DFT results

HSE06 on r²SCAN geometries run on a-InGaO (In:Ga = 1:2), O atom (bonded to 1 In and 2 Ga at 1.83 to 2.20 Å), defect-free, melt-quenched sample 7 (remark: such values missed their lab check; a learned potential made the glass) finished: ¹⁷O NMR quadrupolar coupling parameter C_Q = 5.60 MHz
HSE06 on r²SCAN geometries run on amorphous In-Ga-Zn-O (In:Ga:Zn = 2:3:1), O atom (bonded to 3 In and 1 Ga; 2.98 Å from the defect) at an O vacancy (charge +2; the missing O was bonded to 1 In, 1 Ga and 1 Zn; nearest metals Zn at 2.3 Å, In at 2.4 Å, Ga at 2.6 Å, In at 3.0 Å and In at 3.2 Å) (remark: such values missed their lab check; a learned potential made the glass; includes a lasting rearrangement of the glass) finished: ¹⁷O NMR quadrupolar coupling parameter C_Q = -1.29 MHz
r2SCAN meta-GGA run on amorphous Ga2O3, O atom (bonded to 3 Ga; 3.64 Å from the defect) at interstitial H (charge -1; as a hydroxyl; nearest metals Ga at 2.3 Å, Ga at 2.5 Å, Ga at 2.7 Å, Ga at 2.8 Å and Ga at 3.0 Å) (remark: such values missed their lab check; a learned potential made the glass; metals trap two of the electrons; includes a lasting rearrangement of the glass) finished: ¹⁷O NMR quadrupolar coupling parameter C_Q = 6.14 MHz, η (EFG) = 0.25
r2SCAN meta-GGA run on amorphous In-Ga-Zn-O (In:Ga:Zn = 1:4:1), O atom (bonded to 3 Ga and 1 Zn; 2.79 Å from the defect) at an O vacancy holding one H (charge +1; as H on metal; the missing O was bonded to 1 In, 1 Ga and 1 Zn; nearest metals Ga at 2.1 Å, Zn at 2.1 Å, In at 2.7 Å, Ga at 2.7 Å and Zn at 3.1 Å) (remark: such values missed their lab check; a learned potential made the glass; the sign means little, as η is near 1) finished: ¹⁷O NMR quadrupolar coupling parameter C_Q = -1.92 MHz, η (EFG) = 0.97
r2SCAN meta-GGA run on amorphous In-Ga oxide (In:Ga = 2:1), O atom (bonded to 4 In at 2.08 to 2.33 Å), defect-free, quenched sample 8 (remark: such values missed their lab check; a learned potential made the glass) finished: ¹⁷O NMR quadrupolar coupling parameter C_Q = 3.07 MHz, η (EFG) = 0.22
r2SCAN meta-GGA run on a-GaZnO (Ga:Zn = 1:1), O atom (bonded to 1 Ga and 2 Zn; 2.35 Å from the defect) at an O vacancy holding one H (charge -1; as H on metal; the missing O was bonded to 2 Ga and 2 Zn; nearest metals Ga at 1.7 Å, Zn at 2.1 Å, Ga at 2.3 Å, Zn at 2.4 Å and Zn at 2.8 Å) (remark: such values missed their lab check; a learned potential made the glass; it may ionize in a larger cell; metals trap two of the electrons) finished: ¹⁷O NMR quadrupolar coupling parameter C_Q = 4.62 MHz, η (EFG) = 0.62
r2SCAN meta-GGA run on a-GaZnO (Ga:Zn = 1:2), O atom (bonded to 2 Ga and 1 Zn; 2.95 Å from the defect) at an O vacancy holding two H (charge +2; as one H on metal and a hydroxyl; the missing O was bonded to 1 Ga and 3 Zn; nearest metals Ga at 1.7 Å, Zn at 2.1 Å, Zn at 2.3 Å, Zn at 2.9 Å and Ga at 3.4 Å) (remark: such values missed their lab check; a learned potential made the glass) finished: ¹⁷O NMR quadrupolar coupling parameter C_Q = 4.27 MHz, η (EFG) = 0.52
r2SCAN meta-GGA run on amorphous In-Ga-Zn-O (In:Ga:Zn = 2:1:3), O atom (bonded to 2 In, 1 Ga and 1 Zn; 2.53 Å from the defect) at interstitial H (charge -1; as a hydroxyl; nearest metals Ga at 2.3 Å, In at 2.7 Å, Zn at 2.7 Å, In at 2.9 Å and In at 3.0 Å) (remark: such values missed their lab check; a learned potential made the glass; the structure isn't a minimum in HSE06; it may ionize in a larger cell; metals trap two of the electrons, and in HSE06 such forms are almost never as stable as charge +1) finished: ¹⁷O NMR quadrupolar coupling parameter C_Q = 2.57 MHz, η (EFG) = 0.81